compound & symmetry & functional & min. optical phonon freq. at Γ (imag. as negative) [cm⁻¹] \\
\hline
Be2 Hg1 Te4 Zn1 & P3m1, trigonal & DFT (PBEsol) & 21.72 \\